Simulation summary

At the PBEsol ΔSCF on r2SCAN+rVV10 geometries level, a surface Mo atom (bonded to 10 Mo, and to N of the adsorbate; 0.1 Å above the adsorbate-free surface's top heavy atom) beside intact adsorbed HNMe2 on bare Mo(110) (coverage 0.89 per nm²) (remark: its lab check passed, but had no case like this) shows a Mo 3d5/2 core-level binding energy (CLBE, Fermi-level reference, aligned to one measured peak) of 227.81 eV and a Mo 3d5/2 binding energy shift relative to the substrate peak of -0.08 eV.